Formula & Space group & Functional & Result \\
\hline
Bi2TeI & R-3m & r²SCAN & quasi-static Q_LSPR (−ε1/ε2) at 633 nm 0.00; R at 633 nm 47 %; visible light transmittance of a film 10 nm thick 19 % \\
TiPtSi & Pnma & r²SCAN & quasi-static Q_LSPR (−ε1/ε2) at 633 nm 0.00; R at 633 nm 52 %; visible light transmittance of a film 10 nm thick 22 %; 633 nm reflectivity contrast between light polarizations 16 points; mean imaginary relative permittivity ε″ due to interband transitions in the 800–2500 nm range 33.8; mean absorption cross section per unit volume of a small sphere in water at wavelengths from 700 to 1350 nm 3.5 μm² per μm³ \\
Ta2Se3S3 & Pm & r²SCAN & quasi-static Q_LSPR (−ε1/ε2) at 633 nm 0.00; R at 633 nm 41 %; visible light transmittance of a film 10 nm thick 58 % \\
ReAl & P4/nmm & r²SCAN & quasi-static Q_LSPR (−ε1/ε2) at 633 nm 0.00; R at 633 nm 47 %; visible light transmittance of a film 10 nm thick 22 %; 633 nm reflectivity contrast between light polarizations 6 points; intermediate principal plasma energy normalized to the largest 1; mean imaginary relative permittivity ε″ due to interband transitions in the 800–2500 nm range 13.0 \\